reaction BCl2(AsH3)(g) + e⁻ → BCl2⁻(g) + AsH3(g) / r2SCAN-D4//ωB97X-D3(BJ) (remark: not checked against measurements) / thermodynamic threshold (T = 0 K): -0.63 eV
gas-phase ligand exchange Nb((CH3)3CN)(N(CH3)2)3 + BH3 → NbH((CH3)3CN)(N(CH3)2)2 + BH2N(CH3)2 / ωB97X-D3(BJ) / Nb-H bond length in the first product (bond formed by the reaction): 1.81 angstrom / Mayer's bond order for the new niobium-hydrogen bond in the first-listed product: 0.94 / partial atomic charge (Hirshfeld) on Nb in product 1: 0.69 e / length of the newly formed B–N bond in the second product: 1.39 angstrom / MBO of the newly formed B–N bond in product 2: 1.45 / q(B) (Hirshfeld, second product): 0.10 e
gas-phase reaction Mo(cod)(CO)4 → Mo(CO)4 + cod, cod: 1,5-cyclooctadiene / r2SCAN-D4//PBE0-D3(BJ) (remark: not checked against measurements) / enthalpy of bond dissociation at 298 K: 220.5 kJ/mol
amorphous InGaZnO4, Ga atom (bonded to 4 O; 3.54 Å from the defect) at an O vacancy holding one H (charge +1; as H on metal; the missing O was bonded to 3 In and 1 Zn; nearest metals Zn at 1.9 Å, In at 2.0 Å, In at 2.4 Å, In at 2.4 Å and Ga at 3.5 Å) / DFT (r2SCAN) (remark: not checked against measurements; a learned potential made the glass; without the cell's charged background, about 0.2 eV higher per unit of positive charge; with the core hole its sign may differ) / initial-state Ga 1s core-level binding energy shift relative to the Ga average in the defect-free film: -0.33 eV / Ga 1s binding energy shift in the initial-state approximation, relative to the same atom without the defect: 0.08 eV
otherwise H-saturated Ge(001)(2×1), reaction PH3(g) → PH2* + H* (dissociative adsorption) at the two atoms of one dimer (bare Ge and bare Ge), 2.56 nm² cell / RPBE//r2SCAN+rVV10 (remark: r2SCAN+rVV10 missed its lab check on barriers) / Ea from the adsorbed state: 0.82 eV / transition-state energy relative to the separated reactants: 0.40 eV / energy barrier of the reverse step: 1.42 eV
gas-phase reaction CH3CH(CH3)NCCHNC(CH3)CH3 → CH3C(CH3)NCHCNH + CH3CHCH2 / CCSD(T)//PBE0-D3(BJ) (remark: not checked against measurements) / 298 K enthalpy of reaction: 86.6 kJ/mol
OH- and NH-terminated β-Si3N4(0001) (6.0 OH/nm², 6.0 NH/nm²), MoCl5 adsorbed on a full inhibitor layer of (dimethylamino)trimethylsilane (bound by SiMe3(NMe2) + H* → SiC3H9* + C2H7N; 2.0 per nm²), less one molecule per cell,, 1.50 nm² cell, gas at 10 Pa / transition-state theory on rev-vdW-DF2//r2SCAN+rVV10 (remark: not checked against measurements; the slab has a lower form; with estimated vibrations) / lg θeq for molecular adsorption at 400 °C, with no reactions considered: -4.9
polar orthorhombic (Pca21) ZrO2 with Gd on 3.12% of the cation sites and Nb on 3.12% of the cation sites, stress-free, one quasi-random Zr30GdNbO64 cell, uniform polarization reversal with the polar and spacer layers swapping roles / HSE06 on r2SCAN+rVV10 geometries (remark: the band's highest image may be no saddle; another path to the same state is lower; 4f levels left out) / calculated electronic band gap (at the transition state): 5.2 eV